- monoclinic InGa3AlAs5 [C2, no. 5], C2 ordered phase, 40% dissimilar pairs: HSEsol (remark: doubtful: it includes the strain energy of another functional's geometry) energy per atom referenced to the Imm2-ordered phase with 40% unlike pairs -2.817 meV per atom